DFT (PBE) predicts that GaAs (space group P63/mmc) has a formation energy from the elements of -0.01 eV/atom. In the lab, GaAs (F-43m) shows a formation enthalpy of -71 kJ/mol (298 K).